Th2OsBr2 (R-3m) was studied in r²SCAN+rVV10, where its atomic volume equals 30.0 A^3/atom. CoPtAl$_2$ (P4/mmm) was studied in DFT-r2SCAN, where its number of 3d electrons per cobalt atom in filled states equals 8.0, its DOS-weighted average of E − E$_F$ over occupied Co 3d states equals -2.13 eV, its number of 5d electrons per platinum atom in filled states equals 9.1, its DOS-weighted average of E − E$_F$ over occupied Pt 5d states equals -4.53 eV, its number of 3p electrons per aluminum atom in filled states equals 2.3 and its DOS-weighted average of E − E$_F$ over occupied Al 3p states equals -4.82 eV. Within r²SCAN+U+rVV10, Na$_2$SrMnBr$_8$ (P2/m) is found to have an E$_{VBM}$ − E$_{VBM}$(opposite spin) of 0.12 eV and an opposite-spin CBM relative to the overall CBM of 2.49 eV. Within DFT-HSE06, LiZr$_2$(AsO$_4$)$_3$ (R$\bar{3}$c) is found to have a calculated bandgap of 5.87 eV. Ba$_5$GaI$_5$ (C2/m) was studied in r²SCAN+rVV10, where its average Bader charge of Ba equals 1.28 e, its average Bader charge of Ga equals -2.21 e and its average Bader charge of I equals -0.84 e. Sr4SbAsBr2 (P2/m) was studied in r²SCAN+SOC, where its spin-splitting energy ΔE (VB) equals 0.00 meV, its valence-band spin-splitting strength α$_v$ equals 0.00 eV Å, its conduction band spin-splitting energy equals 0.00 meV and its coefficient α of the linear-in-k spin splitting in the conduction band equals 0.00 eV Å. Within DFT-r2SCAN, LaTa$_2$Fe$_9$ (R$\bar{3}$m) is found to have a D(E$_F$) with spin-orbit interaction of 0.67 per eV per atom and an atomization energy per atom with SOC of 4.99 eV atom⁻¹. Sr$_2$SnSi$_2$ (Cmmm) was studied in DFT-r2SCAN, where its elastic stiffness C44 equals 26.6 GPa, its elastic stiffness C55 equals 41.6 GPa and its elastic stiffness C66 equals 23.3 GPa. NbPtZn (Immm) was studied in DFT-r2SCAN, where its plasma frequency equals 4.27 eV, its RMS Fermi velocity equals 5.72 ×10⁵ m/s, its electrical resistivity times electron MFP equals 16.5 ×10⁻¹⁶ Ω m², its lowest Drude plasma frequency equals 3.07 eV, its ω$_p$,max equals 5.93 eV and its ρ × λ (best axis) equals 9.34 ×10⁻¹⁶ Ω m². Within r²SCAN shifted to the HSE06 gap+SOC, MgCdTeSe (R3m) is found to have a refractive index at 589 nm (E ⊥ c) of 2.61 and a refractive index n in the crystallographic c direction at λ = 589 nm of 2.63. Y$_3$Pd$_5$Si (Imma) was studied in DFT-r2SCAN, where its atomic volume equals 19.0 A^3/atom. Sc$_6$CP$_2$Se$_3$ (C2/m) was studied in DFT-r2SCAN, where its worst-axis ρ$_{0λ}$ equals 30.5 ×10⁻¹⁶ Ω m². La$_2$CuPtO$_6$ (P2$_1$/c) was studied in DFT-r2SCAN (remark: elastically unstable), where its elastic stiffness C44 equals 69.3 GPa, its elastic stiffness C55 equals 54.1 GPa, its elastic stiffness C66 equals -28.8 GPa, its elastic stiffness C15 equals -11.0 GPa, its elastic stiffness C25 equals 3.2 GPa and its elastic stiffness C35 equals 7.5 GPa. YCoGa$_4$ (Pmma) was studied in DFT-r2SCAN, where its ratio of absorption cross-section to particle volume for a small sphere suspended in water at wavelengths of 400 to 700 nm equals 9.9 μm²/μm³ and its ratio of absorption cross-section to particle volume for a small sphere suspended in water at wavelengths of 700 to 1350 nm equals 2.7 μm²/μm³. Within r²SCAN shifted to the HSE06 gap, Ba$_2$MgO$_2$Cl$_2$ (I4/mmm) is found to have a photon energy at which the direct absorption coefficient reaches 1 μm⁻¹ of 6.01 eV, a calculated excess of the optical onset over the energy gap of 1.23 eV, a photon energy at which the direct absorption coefficient reaches 10 μm⁻¹ of 6.50 eV, a linear absorption coefficient (direct transitions, 589 nm) of 0.00 per μm and a photovoltaic efficiency limit of a 0.5 μm film from direct optical transitions of 0.0 %. LaScIn (P4/nmm) was studied in DFT-r2SCAN, where its number of 5s electrons per indium atom in filled states equals 1.2, its DOS-weighted average of E − E$_F$ over occupied In 5s states equals -5.49 eV, its number of 5p electrons per indium atom in filled states equals 2.6 and its DOS-weighted average of E − E$_F$ over occupied In 5p states equals -1.30 eV.